Computed values

According to r2SCAN-D4//PBE0-D3(BJ), the gas-phase reaction La(OSiMe3)3 → La(OSiMe3)2 + OSiMe3 (remark: not checked against measurements) has a BDE at 298 K of 507.2 kJ mol⁻¹.
According to r2SCAN-D4//PBE0-D3(BJ), the gas-phase reaction ScCl3(py) → ScCl3 + pyridine (py: pyridine) (remark: not checked against measurements) has a BDE at 298 K of 164.3 kJ mol⁻¹.
According to r2SCAN-D4//PBE0-D3(BJ), the gas-phase reaction V(NtBu)Me3 → V(NtBu)Me2 + Me has a BDE at 298 K of 244.6 kJ mol⁻¹.
According to CCSD(T)//PBE0-D3(BJ), the gas-phase reaction Ta(NtBu)I3 → Ta(NtBu)I2 + I has a BDE at 298 K of 337.4 kJ mol⁻¹.
At the r2SCAN-D4//PBE0-D3(BJ) level, the gas-phase reaction SiH3Et → SiH3 + Et shows a BDE at 298 K of 320.1 kJ mol⁻¹.
According to ωB97M(2)//PBE0-D3(BJ), the gas-phase reaction AlMe2(SMe) → AlMe2 + SMe (remark: not checked against measurements) has a BDE at 298 K of 386.1 kJ mol⁻¹.
According to ωB97M(2)//PBE0-D3(BJ), the gas-phase reaction SeMe(SiMe3) → SeMe + SiMe3 has a BDE at 298 K of 336.7 kJ mol⁻¹.
According to PBE0-D3(BJ), the gas-phase reaction BCpMe2 → BCpMe + Me (remark: not checked against measurements) has a BDE at 298 K of 377.7 kJ mol⁻¹ and a reaction entropy at 298 K and 1 bar of 153 J/(mol K).
According to ωB97M-V//PBE0-D3(BJ), the gas-phase reaction Zr(NMe2)2(OiPr)2 → Zr(NMe2)(OiPr)2 + NMe2 (remark: not checked against measurements) has a BDE at 298 K of 358.1 kJ mol⁻¹, a G(products) − G(reactants) at 298 K and 1 bar of 301 kJ mol⁻¹, a G(products) − G(reactants) at 500 K and 1 bar of 262 kJ mol⁻¹ and a G(products) − G(reactants) at 700 K and 1 bar of 222 kJ mol⁻¹.
At the ωB97M-V//PBE0-D3(BJ) level, the gas-phase reaction B(NMe2)2(OH) → B(NMe2)(OH) + NMe2 (remark: not checked against measurements) shows a BDE at 298 K of 463.3 kJ mol⁻¹, a G(products) − G(reactants) at 298 K and 1 bar of 405 kJ mol⁻¹, a G(products) − G(reactants) at 500 K and 1 bar of 365 kJ mol⁻¹ and a G(products) − G(reactants) at 700 K and 1 bar of 326 kJ mol⁻¹.
According to ωB97M(2)//PBE0-D3(BJ), the gas-phase reaction Sc(EtCp)3 → Sc(EtCp)2 + EtCp (remark: not checked against measurements) has a BDE at 298 K of 313.2 kJ mol⁻¹.
According to r2SCAN-D4//PBE0-D3(BJ), the gas-phase reaction Ti(NEtMe)4 → Ti(NEtMe)3 + NEtMe (remark: not checked against measurements) has a BDE at 298 K of 321.9 kJ mol⁻¹.
According to ωB97M(2)//PBE0-D3(BJ), the gas-phase reaction AsMe2Ph → AsMe2 + Ph (remark: not checked against measurements) has a BDE at 298 K of 326.3 kJ mol⁻¹.
According to ωB97M(2)//PBE0-D3(BJ), the gas-phase reaction SbH2(NMe2) → SbH2 + NMe2 (remark: not checked against measurements) has a BDE at 298 K of 211.4 kJ mol⁻¹.
According to r2SCAN-D4//PBE0-D3(BJ), the gas-phase reaction SiMe(OMe)3 → SiMe(OMe)2 + OMe (remark: not checked against measurements) has a BDE at 298 K of 475.1 kJ mol⁻¹.
At the CCSD(T)//PBE0-D3(BJ) level, the gas-phase reaction Ga(SiH3)Cl2 → Ga(SiH3)Cl + Cl (remark: not checked against measurements) shows a BDE at 298 K of 416.4 kJ mol⁻¹.
At the ωB97M-V//PBE0-D3(BJ) level, the gas-phase reaction Ti(NMe2)4(py) → Ti(NMe2)4 + pyridine (py: pyridine) (remark: not checked against measurements) shows a BDE at 298 K of 28.7 kJ mol⁻¹, a G(products) − G(reactants) at 298 K and 1 bar of -27 kJ mol⁻¹, a G(products) − G(reactants) at 500 K and 1 bar of -65 kJ mol⁻¹ and a G(products) − G(reactants) at 700 K and 1 bar of -103 kJ mol⁻¹.
According to CCSD(T)//PBE0-D3(BJ), the gas-phase reaction GaCl2(NEt2) → GaCl2 + NEt2 (remark: not checked against measurements) has a BDE at 298 K of 322.4 kJ mol⁻¹.
At the ωB97M-V//PBE0-D3(BJ) level, the gas-phase reaction Ba(NEt2)2 → Ba(NEt2) + NEt2 (remark: not checked against measurements) shows a BDE at 298 K of 272.6 kJ mol⁻¹, a G(products) − G(reactants) at 298 K and 1 bar of 218 kJ mol⁻¹, a G(products) − G(reactants) at 500 K and 1 bar of 178 kJ mol⁻¹ and a G(products) − G(reactants) at 700 K and 1 bar of 139 kJ mol⁻¹.
At the r2SCAN-D4//PBE0-D3(BJ) level, the gas-phase reaction AlCl3 → AlCl2 + Cl (remark: not checked against measurements) shows a BDE at 298 K of 473.1 kJ mol⁻¹.
At the PBE0-D3(BJ) level, the gas-phase reaction Rh(EtCp)(chd) → Rh(chd) + EtCp (chd: 1,3-cyclohexadiene) (remark: not checked against measurements; a structure keeps a stray imaginary mode) shows a BDE at 298 K of 434.3 kJ mol⁻¹ and a reaction entropy at 298 K and 1 bar of 224 J/(mol K).
According to ωB97M-V//PBE0-D3(BJ), the gas-phase reaction Pt(CO)3(PEt3) → Pt(CO)2(PEt3) + CO (remark: not checked against measurements) has a BDE at 298 K of 61.6 kJ mol⁻¹, a G(products) − G(reactants) at 298 K and 1 bar of 12 kJ mol⁻¹, a G(products) − G(reactants) at 500 K and 1 bar of -23 kJ mol⁻¹ and a G(products) − G(reactants) at 700 K and 1 bar of -58 kJ mol⁻¹.
At the PBE0-D3(BJ) level, the gas-phase reaction Cu(hfac)2 → Cu(hfac) + hfac (hfac: hexafluoroacetylacetonato) (remark: not checked against measurements) shows a BDE at 298 K of 319.4 kJ mol⁻¹ and a reaction entropy at 298 K and 1 bar of 221 J/(mol K).
According to r2SCAN-D4//PBE0-D3(BJ), the gas-phase reaction Sc(OEt)3 → Sc(OEt)2 + OEt (remark: not checked against measurements) has a BDE at 298 K of 448.5 kJ mol⁻¹.
According to ωB97M-V//PBE0-D3(BJ), the gas-phase reaction Al(SiMe3)3 → Al(SiMe3)2 + SiMe3 (remark: not checked against measurements) has a BDE at 298 K of 282.0 kJ mol⁻¹, a G(products) − G(reactants) at 298 K and 1 bar of 230 kJ mol⁻¹, a G(products) − G(reactants) at 500 K and 1 bar of 193 kJ mol⁻¹ and a G(products) − G(reactants) at 700 K and 1 bar of 155 kJ mol⁻¹.
According to ωB97M-V//PBE0-D3(BJ), the gas-phase reaction TeMe2 → TeMe + Me (remark: spin-orbit coupling is treated only roughly) has a BDE at 298 K of 216.7 kJ mol⁻¹, a G(products) − G(reactants) at 298 K and 1 bar of 174 kJ mol⁻¹, a G(products) − G(reactants) at 500 K and 1 bar of 144 kJ mol⁻¹ and a G(products) − G(reactants) at 700 K and 1 bar of 114 kJ mol⁻¹.
At the CCSD(T)//PBE0-D3(BJ) level, the gas-phase reaction BCl → B + Cl (remark: not checked against measurements) shows a BDE at 298 K of 500.6 kJ mol⁻¹.
At the CCSD(T)//PBE0-D3(BJ) level, the gas-phase reaction MoCl5 → MoCl4 + Cl shows a BDE at 298 K of 174.6 kJ mol⁻¹.
According to r2SCAN-D4//PBE0-D3(BJ), the gas-phase reaction PH2(tBu) → PH2 + tBu has a BDE at 298 K of 241.5 kJ mol⁻¹.
According to r2SCAN-D4//PBE0-D3(BJ), the gas-phase reaction W(C2Me2)(CO)5 → W(C2Me2)(CO)4 + CO (C2Me2: 2-butyne) (remark: this method missed its lab check) has a BDE at 298 K of 95.1 kJ mol⁻¹.
According to ωB97M(2)//PBE0-D3(BJ), the gas-phase reaction BH2(NEt2) → BH2 + NEt2 (remark: not checked against measurements) has a BDE at 298 K of 554.5 kJ mol⁻¹.
According to ωB97M(2)//PBE0-D3(BJ), the gas-phase reaction GaEtCl2 → GaCl2 + Et (remark: not checked against measurements) has a BDE at 298 K of 303.9 kJ mol⁻¹.